{"compound": "AlB₃N₄", "space_group": "P4̄m2", "method": "GFN1-xTB (tight binding)", "calculated electronic band gap [eV]": 2.18}
{"compound": "SnMgO₂", "system": "sheet", "method": "PBEsol", "remark": "doubtful", "electron affinity (EA) [eV]": 1.24}
{"compound": "AgAsSe₂", "space_group": "R3̄m", "system": "at 1 GPa", "method": "PW91", "calculated electronic band gap [eV]": 0.00, "measured": "AgAsSe2 (rocksalt (B1), Fm-3m) at ambient pressure: band gap = 0.9 eV"}
{"compound": "FePtSi₄", "space_group": "R3̄m", "method": "PET-OMat-S (machine-learned potential)", "average volume per atom [Å³ per atom]": 14.5}